DFT results

ruthenium metal (P6$_3$/mmc), S$_\text{i}$ migration, in the fastest direction, within the (001) plane, under 1 bar each of H2S and H2, as if the solution stayed dilute and no compound formed by r2SCAN + harmonic transition-state theory (remark: not checked against measurements; the small cell strains the interstitial, raising its energy; the small cell strains the saddle, raising its energy) → log10 permeability in atoms/(m·s) at 100 °C -48.9, log10 permeability in atoms/(m·s) at 400 °C -18.3, log10 permeability in atoms/(m·s) at 800 °C -4.1
rhombohedral bismuth(III) telluride, tin-for-tellurium substitution (SnTe), on the 6c site with 3 Bi + 2 Te neighbours at a mean 3.36 Å by r2SCAN+rVV10 → number of singly occupied orbitals in the 0 charge state 0.0, number of singly occupied orbitals in the -1 charge state 1, m$_{loc}$(Sn), q = -1, PAW-sphere projection 0.12 μ_B